Simulation summary

Crystal; Symmetry; Case; Theory; Result
orthorhombic Ta₂SnO₇; Pnna; ISPIN = 1; r²SCAN+rVV10; "density 8.30 g/cm³; cohesive energy 6.71 eV/atom"
Bi2Fe3O7; P21; -; r²SCAN+rVV10; "density 7.12 g/cm³; cohesive energy 4.76 eV/atom"
rhombohedral TiAlS₃; R32; ISPIN = 1; r²SCAN+rVV10; "density 3.22 g/cm³; cohesive energy 4.92 eV/atom; states at Fermi level 0.35 per eV per atom"
tetragonal Mn₂BaO₄; I4₁/a; -; DFT (r2SCAN); "density 5.36 g/cm³; energy above competing phases 55 meV/atom; cohesive energy 5.21 eV/atom"
orthorhombic Co₅Y₂LuCa₂C₅; Pmmm; -; DFT (r2SCAN); "density 5.65 g/cm³; energy above competing phases 89 meV/atom; cohesive energy 5.43 eV/atom; states at Fermi level 0.47 per eV per atom"
orthorhombic CuPbO₂; Imma; -; SCAN; density 8.93 g/cm³
triclinic AlSc₂La₃O₉; P1̄; -; DFT (r2SCAN); "density 6.01 g/cm³; energy above competing phases 23 meV/atom; cohesive energy 7.00 eV/atom"
Sc4As2S3; C2; -; r²SCAN+rVV10; "density 3.76 g/cm³; energy above competing phases 19 meV/atom; cohesive energy 5.51 eV/atom; states at Fermi level 0.06 per eV per atom"
tetragonal Al₁₁Ni₁₂Si; P4/mmm; -; DFT (r2SCAN); "density 6.11 g/cm³; energy above competing phases 2 meV/atom; cohesive energy 4.83 eV/atom; states at Fermi level 0.35 per eV per atom"
Ba2RuO6; P21/c; -; DFT (r2SCAN); "density 5.76 g/cm³; energy above competing phases 5 meV/atom; cohesive energy 4.97 eV/atom; states at Fermi level 0.38 per eV per atom"
orthorhombic CoMn₂Ge; Imm2; -; DFT (r2SCAN); "density 7.65 g/cm³; energy above competing phases 92 meV/atom; cohesive energy 3.90 eV/atom; states at Fermi level 0.56 per eV per atom"
monoclinic AgMoBaP₃; P2; -; DFT (r2SCAN); "density 5.65 g/cm³; energy above competing phases 167 meV/atom; cohesive energy 4.02 eV/atom; states at Fermi level 0.31 per eV per atom"
orthorhombic PaYCeO₆; Imm2; -; DFT (r2SCAN); "density 7.86 g/cm³; energy above competing phases 2 meV/atom; cohesive energy 7.42 eV/atom"
Na2AlIO6; Fm-3m; -; r²SCAN+rVV10; "density 4.72 g/cm³; cohesive energy 4.08 eV/atom"
orthorhombic Fe₁₀NiO₁₆; C222₁; -; r²SCAN+U; "density 4.96 g/cm³; energy above competing phases 16 meV/atom"
monoclinic FeRhO₆S; P2₁/c; -; r²SCAN+U+rVV10; "density 5.03 g/cm³; energy above competing phases 76 meV/atom"
CaFe6O10; P-1; -; r²SCAN+U; "density 4.44 g/cm³; energy above competing phases 24 meV/atom"
tetragonal Cu₂WV; P4/nmm; -; DFT (r2SCAN); "density 11.50 g/cm³; energy above competing phases 35 meV/atom; cohesive energy 5.11 eV/atom"
hexagonal ZrCr₂MgTe₅; P6̄m2; -; r²SCAN+rVV10; "density 5.72 g/cm³; energy above competing phases 265 meV/atom; cohesive energy 3.58 eV/atom; states at Fermi level 0.18 per eV per atom"
triclinic Li₂₄Zr₆O₂₉; P1; -; r²SCAN+rVV10; "density 3.52 g/cm³; energy above competing phases 37 meV/atom; cohesive energy 5.08 eV/atom"
monoclinic Zr₅O₃; P2₁; -; DFT (r2SCAN); "density 6.76 g/cm³; energy above competing phases 35 meV/atom; cohesive energy 6.80 eV/atom; states at Fermi level 0.25 per eV per atom"
triclinic V₂IrO₇; P1̄; -; r²SCAN+rVV10; "density 3.99 g/cm³; energy above competing phases 104 meV/atom; cohesive energy 5.69 eV/atom; states at Fermi level 0.28 per eV per atom"
CeAgSe2; I41md; -; DFT (r2SCAN); "density 6.25 g/cm³; energy above competing phases 56 meV/atom; cohesive energy 4.38 eV/atom"
trigonal Cu₅Li₃Na₃F₂₁; P321; -; r²SCAN+U; "density 3.34 g/cm³; energy above competing phases 20 meV/atom"
rhombohedral FeNb₂C; R3̄m; -; DFT (r2SCAN); "density 7.50 g/cm³; energy above competing phases 207 meV/atom; cohesive energy 6.52 eV/atom; states at Fermi level 0.42 per eV per atom"
LiAg6Ni4O12; P2/m; -; DFT (r2SCAN); "density 6.96 g/cm³; energy above competing phases 40 meV/atom; cohesive energy 3.81 eV/atom; states at Fermi level 0.45 per eV per atom"
trigonal Cu₂Ru₅Hf; P3; ISPIN = 1; DFT (r2SCAN); "density 11.87 g/cm³; cohesive energy 5.77 eV/atom; states at Fermi level 0.594 per eV per atom"
orthorhombic AlY₃N₄; Cmc2₁; -; DFT (r2SCAN); "density 5.33 g/cm³; energy above competing phases 48 meV/atom; cohesive energy 6.22 eV/atom"
triclinic AlZnPO; P1; -; r²SCAN+rVV10; "density 3.56 g/cm³; energy above competing phases 114 meV/atom; cohesive energy 4.47 eV/atom"
LaGaAl; P63/mmc; -; DFT (r2SCAN); "density 5.29 g/cm³; energy above competing phases -6 meV/atom; cohesive energy 4.15 eV/atom; states at Fermi level 0.50 per eV per atom"
cubic Zn₃BN₃; I4̄3m; -; DFT (r2SCAN); "density 5.14 g/cm³; energy above competing phases 228 meV/atom; cohesive energy 3.76 eV/atom; states at Fermi level 0.17 per eV per atom"
Sc2SnSe5; P2/c; -; r²SCAN+rVV10; "density 5.01 g/cm³; cohesive energy 4.55 eV/atom"